Calculated properties

Nb6CN2 (10-10) surface (P-31m), 13.8 Å film / vdW-DF3-opt2 (remark: doubtful: it includes the strain energy of another functional's geometry) / surface energy: 2.98 J/m²
BaAg3Sn (1 0 0) surface (I4mm), 7.4 Å film / PET-MAD-S 1.6 (machine-learned potential) / surface energy: 0.70 J/m²
Mg2AgAlS4 (1 0 0) surface (I-42m), 8.5 Å film / GGA-PBEsol / surface energy: 0.90 J/m²
YSeF (11-20) surface (P6_3/mmc), 3.9 Å film / r2SCAN meta-GGA / surface energy: 0.38 J/m²
CaLaNiCu (0 1 0) surface (Amm2), 3.9 Å film / MS0 (remark: doubtful: it includes the strain energy of another functional's geometry) / surface energy: 0.85 J/m²
InGa3 (I4/mmm), (100) surface, 10.2 Å film / DFT-LDA (remark: doubtful: it includes the strain energy of another functional's geometry) / surface energy: 0.77 J/m²
SrPdIn (0 0 1) surface (Pnma), 4.2 Å film / PET-OMat-S (machine-learned potential) / surface energy: 0.62 J/m²
Na2ThF6 (P321), (10-10) surface, 15.6 Å film / HISS (remark: doubtful: it includes the strain energy of another functional's geometry) / surface energy: 0.26 J/m²
CrNiP (0 0 1) surface (Pnma), 6.7 Å film / optPBE-vdW (remark: not the ground state; doubtful: it includes the strain energy of another functional's geometry) / surface energy: 1.81 J/m²
MnAg3Se4 (I-42m), (100) surface, 14.6 Å film / r²SCAN+rVV10 (remark: doubtful: it includes the strain energy of another functional's geometry) / surface energy: 0.34 J/m²
Sc5GeTe5 (1 0 0) surface (C2/m), 18.1 Å film / SG4 (remark: doubtful: it includes the strain energy of another functional's geometry) / surface energy: 1.04 J/m²
InAl4N2P3 (11-20) surface (R3m), 7.3 Å film / GGA-PBEsol / surface energy: 0.72 J/m²
Au3Cu2Zn3 (10-10) surface (P-62m), 12.1 Å film / r²SCAN+SOC (remark: doubtful: it includes the strain energy of another functional's geometry) / surface energy: 1.10 J/m²
ScAgZnAl (1 1 0) surface (F-43m), 6.8 Å film / r2SCAN meta-GGA / surface energy: 1.26 J/m²
Hf2Zr2C3 (0 0 1) surface (P-1), 5.6 Å film / GGA-PBEsol / surface energy: 2.21 J/m²
MgScIrNi (1 1 0) surface (F-43m), 6.6 Å film / r2SCAN meta-GGA / surface energy: 1.71 J/m²